Calculated properties

Crystal, Symmetry, Case, Theory, Remark, Result
gas-phase reaction Ga(vinyl)3 → GaH(vinyl)2 + C2H2, -, -, r2SCAN-D4//PBE0-D3(BJ), not checked against measurements, activation enthalpy at 298 K (one step) 208.0 kJ/mol
C, Fd-3m, "vanadium (V, which isn't a vacancy) on C's site, in its lowest form at each charge", r²SCAN, -, lowest principal value of the elastic dipole (positive if it expands the crystal) (charge 0) 28.7 eV; middle principal value of the elastic dipole (positive if it expands the crystal) (charge 0) 28.7 eV; highest principal value of the elastic dipole (positive if it expands the crystal) (charge 0) 35.7 eV